Calculated properties

At the r2SCAN meta-GGA level, Na4Au2AsP (Amm2) shows a mean Bader charge on sodium atoms of 0.82 e, a mean Bader charge on gold atoms of -0.59 e, a mean Bader charge on arsenic atoms of -1.08 e and a mean Bader charge on phosphorus atoms of -1.04 e.

According to r2SCAN meta-GGA, Ba3RhIn3 (C2/m) has a mean Bader charge on barium atoms of 1.12 e, a mean Bader charge on rhodium atoms of -1.20 e and a mean Bader charge on indium atoms of -0.72 e.

According to r2SCAN meta-GGA, Rb4CaZn3F12 (Im-3m) has a mean Bader charge on rubidium atoms of 0.90 e, a mean Bader charge on calcium atoms of 1.65 e, a mean Bader charge on zinc atoms of 1.51 e and a mean Bader charge on fluorine atoms of -0.82 e.

According to r2SCAN+rVV10, C16H16N2OS (P-1) has a mean Bader charge on carbon atoms of 0.14 e, a mean Bader charge on hydrogen atoms of 0.10 e, a mean Bader charge on oxygen atoms of -1.22 e, a mean Bader charge on nitrogen atoms of -1.32 e and a mean Bader charge on sulfur atoms of -0.03 e.

At the r2SCAN+rVV10 level, RbKTe (Pnma) shows a mean Bader charge on rubidium atoms of 0.76 e, a mean Bader charge on potassium atoms of 0.76 e and a mean Bader charge on tellurium atoms of -1.52 e.

According to r2SCAN meta-GGA, MgRh2Ga3 (Cmmm) has a mean Bader charge on magnesium atoms of 1.51 e, a mean Bader charge on rhodium atoms of -1.31 e and a mean Bader charge on gallium atoms of 0.37 e.

According to r2SCAN meta-GGA, PtCu3 (I4/mmm) has a mean Bader charge on platinum atoms of -0.70 e and a mean Bader charge on copper atoms of 0.23 e.

At the r2SCAN+U level, Mn2(PO4)3 (R-3) shows a mean Bader charge on manganese atoms of 2.17 e, a mean Bader charge on phosphorus atoms of 3.90 e and a mean Bader charge on oxygen atoms of -1.34 e.

According to r2SCAN meta-GGA, Zn17Al2 (R-3m) has a mean Bader charge on zinc atoms of -0.08 e and a mean Bader charge on aluminum atoms of 0.65 e.

At the r2SCAN+rVV10 level, LiNb2Po4OCl10 (P1) shows a mean Bader charge on lithium atoms of 0.90 e, a mean Bader charge on niobium atoms of 2.46 e, a mean Bader charge on polonium atoms of 0.38 e, a mean Bader charge on oxygen atoms of -1.08 e and a mean Bader charge on chlorine atoms of -0.62 e.

According to r2SCAN meta-GGA, K2YIO6 (Fm-3m) has a mean Bader charge on potassium atoms of 0.84 e, a mean Bader charge on yttrium atoms of 2.29 e, a mean Bader charge on iodine atoms of 3.73 e and a mean Bader charge on oxygen atoms of -1.28 e.

At the r2SCAN+rVV10 level, LaYSb (I4/mmm) shows a mean Bader charge on lanthanum atoms of 1.21 e, a mean Bader charge on yttrium atoms of 0.83 e and a mean Bader charge on antimony atoms of -2.04 e.

At the r2SCAN meta-GGA level, ZrReSi2 (Pbam) shows a mean Bader charge on zirconium atoms of 1.57 e, a mean Bader charge on rhenium atoms of -0.85 e and a mean Bader charge on silicon atoms of -0.36 e.

At the r2SCAN meta-GGA level, YIrPdGe2 (I-4m2) shows a mean Bader charge on yttrium atoms of 1.78 e, a mean Bader charge on iridium atoms of -1.03 e, a mean Bader charge on palladium atoms of -0.54 e and a mean Bader charge on germanium atoms of -0.10 e.

According to r2SCAN+rVV10, Ba6InI5 (C2/m) has a mean Bader charge on barium atoms of 1.20 e, a mean Bader charge on indium atoms of -2.26 e and a mean Bader charge on iodine atoms of -0.99 e.

According to r2SCAN+rVV10, La2SbTe (P4/mmm) has a mean Bader charge on lanthanum atoms of 1.55 e, a mean Bader charge on antimony atoms of -1.69 e and a mean Bader charge on tellurium atoms of -1.42 e.

At the r2SCAN meta-GGA level, Sr2MgNi4Ge3 (P-4m2) shows a mean Bader charge on strontium atoms of 1.34 e, a mean Bader charge on magnesium atoms of 1.46 e, a mean Bader charge on nickel atoms of -0.62 e and a mean Bader charge on germanium atoms of -0.56 e.

According to r2SCAN+rVV10, ZrOSCl6 (P21/c) has a mean Bader charge on zirconium atoms of 2.46 e, a mean Bader charge on oxygen atoms of -1.33 e, a mean Bader charge on sulfur atoms of 1.73 e and a mean Bader charge on chlorine atoms of -0.48 e.

According to r2SCAN meta-GGA, SrMgAu (P4/nmm) has a mean Bader charge on strontium atoms of 1.31 e, a mean Bader charge on magnesium atoms of 1.39 e and a mean Bader charge on gold atoms of -2.70 e.

At the r2SCAN meta-GGA level, V4CAs2N (P-3m1) shows a mean Bader charge on vanadium atoms of 1.35 e, a mean Bader charge on carbon atoms of -1.78 e, a mean Bader charge on arsenic atoms of -0.95 e and a mean Bader charge on nitrogen atoms of -1.74 e.

According to r2SCAN+U, CsTl2UCl6 (R3) has a mean Bader charge on cesium atoms of 0.89 e, a mean Bader charge on thallium atoms of 0.76 e, a mean Bader charge on uranium atoms of 2.14 e and a mean Bader charge on chlorine atoms of -0.76 e.

At the r2SCAN meta-GGA level, Zr3NiIr2InGa2 (Amm2) shows a mean Bader charge on zirconium atoms of 1.67 e, a mean Bader charge on nickel atoms of -0.87 e, a mean Bader charge on iridium atoms of -1.93 e, a mean Bader charge on indium atoms of -0.07 e and a mean Bader charge on gallium atoms of -0.10 e.

According to r2SCAN meta-GGA, Tm2NiSn6 (Cmmm) has a mean Bader charge on thulium atoms of 1.47 e, a mean Bader charge on nickel atoms of -0.53 e and a mean Bader charge on tin atoms of -0.40 e.

At the r2SCAN meta-GGA level, ZrCuAl2 (P4/mmm) shows a mean Bader charge on zirconium atoms of 1.07 e, a mean Bader charge on copper atoms of -0.95 e and a mean Bader charge on aluminum atoms of -0.06 e.

At the r2SCAN meta-GGA level, Ba2SrWO6 (Fm-3m) shows a mean Bader charge on barium atoms of 1.62 e, a mean Bader charge on strontium atoms of 1.57 e, a mean Bader charge on tungsten atoms of 3.16 e and a mean Bader charge on oxygen atoms of -1.33 e.

According to r2SCAN meta-GGA, HfVIrAl (F-43m) has a mean Bader charge on hafnium atoms of 1.45 e, a mean Bader charge on vanadium atoms of 0.50 e, a mean Bader charge on iridium atoms of -3.37 e and a mean Bader charge on aluminum atoms of 1.41 e.

According to r2SCAN+rVV10, C21H16N2O (Cc) has a mean Bader charge on carbon atoms of 0.10 e, a mean Bader charge on hydrogen atoms of 0.11 e, a mean Bader charge on oxygen atoms of -1.29 e and a mean Bader charge on nitrogen atoms of -1.32 e.

According to r2SCAN meta-GGA, KNa5Be8O11 (P-1) has a mean Bader charge on potassium atoms of 0.83 e, a mean Bader charge on sodium atoms of 0.88 e, a mean Bader charge on beryllium atoms of 1.74 e and a mean Bader charge on oxygen atoms of -1.74 e.

According to r2SCAN meta-GGA, CuAuSbTe (R-3m) has a mean Bader charge on copper atoms of 0.22 e, a mean Bader charge on gold atoms of -0.50 e, a mean Bader charge on antimony atoms of 0.61 e and a mean Bader charge on tellurium atoms of -0.32 e.

At the r2SCAN+rVV10 level, Ba3CuU2S9 (Cm) shows a mean Bader charge on barium atoms of 1.56 e, a mean Bader charge on copper atoms of 0.81 e, a mean Bader charge on uranium atoms of 2.09 e and a mean Bader charge on sulfur atoms of -1.08 e.

At the r2SCAN meta-GGA level, LaOsRhB2 (F222) shows a mean Bader charge on lanthanum atoms of 1.64 e, a mean Bader charge on osmium atoms of -0.66 e, a mean Bader charge on rhodium atoms of -0.55 e and a mean Bader charge on boron atoms of -0.22 e.

At the r2SCAN meta-GGA level, Sc5HfZn4 (P4/mmm) shows a mean Bader charge on scandium atoms of 1.39 e, a mean Bader charge on hafnium atoms of -1.12 e and a mean Bader charge on zinc atoms of -1.45 e.